HSE06 predicts that AuAg2S2(101) in I4/mmm, tetragonal (3.6 Å thick layer) has a density of states within about 0.2 eV of the Fermi energy of 0.203 states/eV per atom.
TM predicts that Sc4C2SbTe(11-20) in P-6m2, hexagonal (8.6 Å thick layer) has a density of states within about 0.2 eV of the Fermi energy of 0.195 states/eV per atom.
OFR2 gives V5Se4 in I4/m, tetragonal a density of states within about 0.2 eV of the Fermi energy of 0.736 states/eV per atom.
PBEsol gives CrRu2 in P63/mmc, hexagonal a density of states within about 0.2 eV of the Fermi energy of 0.764 states/eV per atom.
r2SCAN gives Zr5Cu2Al(100) in I4/mmm, tetragonal (6.4 Å thick layer) a density of states within about 0.2 eV of the Fermi energy of 1.035 states/eV per atom.
PBEsol gives a (10-10) surface slab of Pd4Cu3Ga2 (slab thickness of about 7 Å, indexed in the ordered cell, Cu atoms nearest the surface replaced with Ag) a density of states within about 0.2 eV of the Fermi energy of 0.391 states/eV per atom.
PBEsol predicts that DyAgPb(11-20) in P63mc, hexagonal (4.8 Å thick layer) has a density of states within about 0.2 eV of the Fermi energy of 3.001 states/eV per atom, a spin polarisation of the electronic states near the Fermi level of -78.64 % and a maximum local spin moment of 4.609 μB.
HSE06 gives La5Ag4Al in P4/mmm, tetragonal a density of states within about 0.2 eV of the Fermi energy of 0.640 states/eV per atom.
PBEsol gives Sr4Zn(101) in I4/m, tetragonal (3.7 Å thick layer) a density of states within about 0.2 eV of the Fermi energy of 1.189 states/eV per atom.
HSE06 gives Y2Rh2Zn in C2/c, monoclinic a density of states within about 0.2 eV of the Fermi energy of 0.409 states/eV per atom.
r2SCAN predicts that a (100) surface slab of V5Mo2 (≈9-Å-thick layer, film plane {332} in the underlying cubic frame, outermost V exchanged for Ta) has a density of states within about 0.2 eV of the Fermi energy of 0.906 states/eV per atom.
HSE06 predicts that PdCu8(100) in I4/mmm, tetragonal (15.3 Å thick layer) (remark: doubtful) has a density of states within about 0.2 eV of the Fermi energy of 0.273 states/eV per atom.
HSE06 gives ScZr2Ni2 in P4/mbm, tetragonal a density of states within about 0.2 eV of the Fermi energy of 0.737 states/eV per atom.
HISS predicts that Pt4Cu5 in I4/mmm, tetragonal has a density of states within about 0.2 eV of the Fermi energy of 0.389 states/eV per atom.
HSEsol gives Mg2Au4AgAl(11-20) in R-3m, rhombohedral (6.8 Å thick layer) a density of states within about 0.2 eV of the Fermi energy of 0.319 states/eV per atom.
r2SCAN predicts that Ti2Co3Ge(10-10) in P63/mmc, hexagonal (12.5 Å thick layer) has a density of states within about 0.2 eV of the Fermi energy of 1.019 states/eV per atom.